DFT results

MnZnGe (space group No. 62); r2SCAN; density: 6.68 g/cm^3; energy above the convex hull of competing phases: 100 meV atom⁻¹; cohesive energy E_c: 2.87 eV per atom; density of states at the Fermi energy: 0.22 per eV per atom
Ba3SrF8 (space group I4/mmm); PBE0; magnetic moment per atom: 0.00 μ_B/atom
SrRu₂P₂ (space group No. 139); PBE; density: 6.28 g/cm^3; energy above the convex hull of competing phases: -252 meV atom⁻¹; cohesive energy E_c: 5.35 eV per atom; density of states at the Fermi energy: 0.33 per eV per atom
lithium nickel dioxide (space group No. 12); r2SCAN+U; maximum magnetic moment on an individual atom: 0.98 μ_B; lowest energy among non-FM spin configurations, referenced to FM: -7 meV per magnetic atom
LiVTc2O6 (space group R3); r2SCAN+U; density: 5.62 g/cm^3; energy above the convex hull of competing phases: 26 meV atom⁻¹
AgGaSiSe₄ (space group No. 82); r2SCAN+rVV10; formation enthalpy: -0.52 eV per atom
NaLaTiO4 (space group P4/nmm); HSE06; computed minimum vertical gap between the valence and conduction bands: 4.37 eV; density: 4.93 g/cm^3
LiCu₂VSe₄ (space group No. 28); HSE06; computed bandgap: 1.72 eV
Ti₂AsTe₂ (space group No. 164); r2SCAN+D4; formation enthalpy: -0.94 eV per atom
CsCuWSe₄ (space group No. 28); r2SCAN+rVV10; magnetic moment per atom: 0.00 μ_B/atom
ZnMn₂Se₄ (space group No. 227), transition: Curie; PBE force theorem, Monte Carlo; Curie temperature from the magnetic force theorem: 241 K
lithium zinc phosphide (space group No. 186); r2SCAN; formation enthalpy: -0.61 eV per atom
Li₂₃Mn₁₁SbO₃₆ (space group No. 5); r2SCAN+U; density: 4.05 g/cm^3; energy above the convex hull of competing phases: 12 meV atom⁻¹
Ba₂SrCr₂O₈ (space group No. 1); r2SCAN+U fit to orders, Monte Carlo; Curie temperature T_C by total-energy mapping: 16 K
Mn₃O₅(OH) (space group No. 8); r2SCAN+U+rVV10; formation enthalpy: -1.76 eV per atom
Bi2AlS2Br5 (space group P-1); r2SCAN+D4; computed bandgap: 2.32 eV